Rb2ZrI3Br3 in R-3m, No. 166, at 2 gigapascals by HSE -> volume 35.9 Å³/atom
CrPt7 in I4/mmm, -1.5% uniaxial strain along [001] by GGA-PBEsol -> volume 14.6 Å³/atom
NaPuCO5 in P63/mmc, No. 194, (11-20) in-plane biaxial strain of +2.4% by r²SCAN -> volume 13.2 Å³/atom
PbGeSi4N8 in I-4, No. 82 by r²SCAN -> elastic Debye temperature 684.5 K
MgMnSi in P4/nmm, -1.2% uniaxial strain along [001] by MVS -> net magnetic moment 0.95 μB/atom
CrPd2Au6 in C2/m, No. 12 by GGA-PBEsol -> formation energy -0.04 eV/atom
Co5Cu3 in R-3m, No. 166 by EAM (force field) -> shear modulus (Hill average) 62.24 GPa, Young's modulus (Hill average) 165.0 GPa, elastic constant C11 269.4 GPa, elastic constant C12 116.7 GPa, elastic constant C13 91.22 GPa, elastic constant C33 283.4 GPa
ordered Si0.5Ge0.5C in P3m1, No. 156, at 8 gigapascals by GGA-PBEsol -> volume 10.7 Å³/atom
Cs2FeBrF6 in I4/mmm, No. 139, ↑↓↑↓ spin stacking of (101) planes by r²SCAN -> largest spin moment on one atom 4.222 μB, energy relative to the ferromagnetic start -129.4 meV per Fe atom
Cs2NaYbCl6 in Fm-3m, No. 225, +2.4% biaxial (001) strain at constant perpendicular cell length by HSE (remark: 4f levels left out) -> calculated smallest direct gap 6.584 eV, energy relative to the unstrained cell 3.996 meV/atom, mean in-plane stress, positive in tension 0.934 GPa
CuPdTi2 in Pm, No. 6 by rMS-RPBEl -> calculated band gap 0.00 eV
NbCo4Ge3 in I4/mmm, No. 139 by r²SCAN (remark: doubtful: it relaxed to a cell whose proportions differ from the given one's by over 8%) -> net magnetic moment 0.60 μB/atom
Mn2IrCo2PdAl2 in Imma, No. 74 by optPBE-vdW (remark: doubtful: it includes the strain energy of another functional's geometry) -> energy relative to the P-4m2 order 35.72 meV/atom
Pt4Rh in I4/m, No. 87 by DFT-LDA -> density of states within about 0.2 eV of the Fermi level 1.893 states/eV per atom
TiNiAl6 in C2/m, C2/m order with 83% unlike pairs by r²SCAN -> formation energy -0.28 eV/atom
ordered Ba0.25Sr0.75ZrO3 in P-42m, No. 111, (001) in-plane biaxial strain of +1% by GGA-PBEsol -> mean electron effective mass 0.66 m_e
Hf4CO in I41md by SevenNet-0 (machine-learned potential) -> volume 15.9 Å³/atom
ordered Hf0.8Zr0.2S1.2Se0.8 in P3m1, No. 156, at 2 gigapascals by HLE16 -> mean electron effective mass 0.72 m_e
NpSi in P21/m, +3% biaxial strain in the (100) plane by GGA-PBEsol -> strain normal to the (100) plane -1.967 %
CsKReBr6 in F-43m, No. 216 by GGA-PBEsol (remark: not the ground state) -> density 4.818 g/cm³, mean distance to the nearest neighbour 2.772 Å, lattice constant a 10.49 Å, mean distance from the Re site to its 6 nearest neighbours 2.504 Å
Hf2PtS2Se4 in Cm, No. 8, +1% [001] uniaxial strain by r²SCAN+D3(BJ) -> volume 23.3 Å³/atom
CaPbY4O8 in F-43m, No. 216 by HSE -> formation energy -3.24 eV/atom
Zr8NiPtGa2 in P422, No. 89 by MACE-MPA-0 (machine-learned potential) -> bulk modulus 111 GPa
Hf2Se3 in C2/m, No. 12 by r²SCAN -> bulk modulus 75 GPa
Ga3In4As4Sb3 in R3m, No. 160, at 2 gigapascals by GGA-PBEsol -> calculated band gap 0.00 eV
Ce2HfO6 in P-3m1, -2% uniaxial strain along [0001] by B3LYP -> calculated band gap 3.45 eV
ZrPtS4 in P2/m, No. 10 by optB88-vdW -> calculated band gap 0.71 eV
CsRbNiC2 in P-6m2, No. 187 by GGA-PBEsol -> lowest optical phonon at the zone centre (negative if imaginary) 20.90 cm⁻¹
Pb4CdS5 in Immm, No. 71, at the lattice parameters of Pb4CdSe5 by HSE -> mean distance to the nearest neighbour 2.906 Å, mean distance from the S site to its 6 nearest neighbours 3.044 Å
Sc2S in P63mc, No. 186 by SevenNet-l3i5 (machine-learned potential) -> formation energy -1.20 eV/atom
Ag9Pd in P4/m by r²SCAN -> density of states within about 0.2 eV of the Fermi level 0.241 states/eV per atom
TiNb4C4 in I4/m by HLE17 -> density of states within about 0.2 eV of the Fermi level 0.465 states/eV per atom